Computed values

triclinic CuS$_{2}$C$_{2}$O$_{6}$H$_{6}$ (space group P$\bar{1}$, No. 2) / mBEEF / maximum spin magnetic moment on a single atom: 0.759 μB
hexagonal RhCo$_{6}$Pt intermetallic (space group P$\bar{6}$m2, No. 187) / PBEsol+DMFT / largest screened d-shell local moment in the paramagnetic phase: 0.887 μB / highest instantaneous on-site magnetic moment of the d electrons: 1.675 μB / mass enhancement m*/m: 2.222
trigonal PbCdSe$_{2}$ (lead cadmium selenide) (space group P3m1, No. 156), at 6 GPa / CAM-B3LYP / calculated direct gap E$_{g}$,dir: 3.766 eV
cubic PtZn$_{7}$ intermetallic (space group Fm$\bar{3}$m, No. 225), ε$_{biax}$ = +1.5% in the (110) plane / vdW-DF3-opt2 (remark: doubtful: the k-mesh, or the interpolation on it, may be too coarse) / volume per atom: 14.3 Å^3/atom
TiVO3 (space group Pm-3m) / PBEsol (remark: not the ground state; without LO-TO splitting) / ω$_{max}$(Γ): 707 cm-1
SnHfTe4 (space group #12) / r²SCAN+D3(BJ) / volume per atom: 32.5 Å^3/atom
trigonal Ga$_{3}$Ca$_{3}$Si$_{2}$SbO$_{14}$ (space group P321, No. 150) / r²SCAN / calculated direct gap E$_{g}$,dir: 4.461 eV
monoclinic Y$_{3}$Cd$_{4}$Al$_{2}$ intermetallic (space group C2/m, No. 12) / MS0 (remark: doubtful: it includes the strain energy of another functional's geometry) / formation energy: -0.47 eV atom⁻¹
cubic Cs$_{2}$KRhCl$_{6}$ (cesium potassium rhodium chloride) (space group Fm$\bar{3}$m, No. 225) / PET-OMat-S (machine-learned potential) / minimum optical phonon frequency ω$_{min}$ at the Γ point (imaginary modes negative): 12.64 cm-1
MgNa2SiSe4 (space group I-42m) / mBEEF / volume per atom: 27.3 Å^3/atom
PtO$_{2}$ (platinum oxide), sheet, at the lattice parameters of SnO$_{2}$ / PBEsol (remark: doubtful) / E$_{vac}$ − E$_{CBM}$: 5.41 eV
orthorhombic FeB (iron boride) (space group Cmcm, No. 63), uniaxially strained by +1.5% along [010], zero transverse strain / TPSS (remark: doubtful) / E(ε) − E(0): 2.293 meV atom⁻¹ / uniaxial stress σ (positive in tension): 6.562 GPa